First-principles data

Within r2SCAN meta-GGA, Na5BrCl4 (I4/mmm) is found to have an enthalpy of formation of -2.03 eV per atom.

NV⁻ in 3C-SiC with side C at (+1, +2, −1)% strain was studied in r2SCAN energies of spin-polarised determinants, where its E(S=0) − E(S=1) equals 0.060 eV.

Within r2SCAN+rVV10, SeTeZr (F-43m) is found to have a net spin moment of 0.00 μB per atom.

As4Bi3LuO16 (P-4m2) was studied in r2SCAN meta-GGA, where its theoretical density equals 6.80 g/cm3, its energy relative to competing phases equals 23 meV atom⁻¹ and its atomisation energy per atom equals 4.53 eV per atom.

Within r2SCAN meta-GGA, H2MgO6Se2 (P21/c) is found to have a theoretical density of 3.51 g/cm3, an energy relative to competing phases of -2 meV atom⁻¹ and an atomisation energy per atom of 3.91 eV per atom.

AsF6K (R-3) was studied in HSE06 hybrid DFT, where its calculated VBM–CBM gap equals 8.15 eV.

Within r2SCAN meta-GGA, a F2SSr2(01-11) slab (P-3m1) is found to have a surface energy σ of 0.42 J/m2.

Within r2SCAN+rVV10, BeInGaTe4 (I-4) is found to have a theoretical density of 5.55 g/cm3 and an atomisation energy per atom of 3.22 eV per atom.

AuBiRa (P63/mmc) was studied in r2SCAN+rVV10, where its theoretical density equals 10.22 g/cm3, its energy relative to competing phases equals 8 meV atom⁻¹, its atomisation energy per atom equals 3.51 eV per atom and its electronic density of states at the Fermi level N(EF) equals 0.04 per eV per atom.

Within r2SCAN meta-GGA, tetragonal InLiO2 is found to have an enthalpy of formation of -1.95 eV per atom.

Interstitial H in CuCl (Pa-3) was studied in the study of a defect (r2SCAN, against HSE06's band edges), where its defect formation energy at mid-gap under the most favorable growth conditions equals 1.45 eV.

Be2O3Ra (R3) was studied in r2SCAN+rVV10, where its net spin moment equals 0.00 μB per atom.

a Mo2Si6Ti(001) slab (C222) was studied in r2SCAN meta-GGA, where its r2SCAN molecular adsorption energy of H2 equals -0.68 eV.

Within RPBE, a BCLaNi(001) slab (P4/nmm) is found to have a DFT-RPBE adsorption energy E_ads of H of -0.28 eV.

Within r2SCAN+rVV10, Se4TaTl3 (I-43m) is found to have a theoretical density of 7.55 g/cm3, an energy relative to competing phases of -40 meV atom⁻¹ and an atomisation energy per atom of 3.95 eV per atom.

Within r2SCAN meta-GGA, helium at an interstitial site (He_i) in Al3CuTi (P4/mmm) is found to have a binding energy Eb of one inserted He atom of -1.71 eV, a volume change on inserting one He atom of 4.7 Å3 and a net cell magnetic moment change ΔM for one added He atom of 0.00 μB.

Within G₀W₀@r2SCAN, trigonal FOY is found to have a calculated minimum direct gap minus fundamental gap from G0W0, excluding exciton binding of 0.00 eV.

Te in a 1.9 µm thick Si layer doped at 1 × 10¹⁶ cm⁻³ was studied in PBE plus HSE06's difference at one k-point, with HSE06 band edges, where its first trap energy level (ET − EV) equals 0.643 eV and its depth of the last level below the conduction band edge equals 0.210 eV.

⅔ F + ⅓ H on diamond (111) at −1.5% strain was studied in DFT (PBEsol), where its energy of grafting equals 0.704 eV per site.

Ga4AlAs5 (I-4) was studied in r2SCAN+rVV10, where its net spin moment equals 0.00 μB per atom.

Within r2SCAN meta-GGA, the (001) surface of gamma-Nb4N3 (I4/mmm) is found to have a surface energy σ of 1.82 J/m2.

Within DFT (PBE), BaKPt (Cmcm) is found to have a net spin moment of 0.00 μB per atom.

Within r2SCAN+rVV10, the (100) surface of GaSbO4 (Cmmm) is found to have a surface energy σ of 0.86 J/m2.

Within r2SCAN meta-GGA, Bi2O6U (Immm) is found to have a theoretical density of 10.17 g/cm3, an energy relative to competing phases of 51 meV atom⁻¹ and an atomisation energy per atom of 5.19 eV per atom.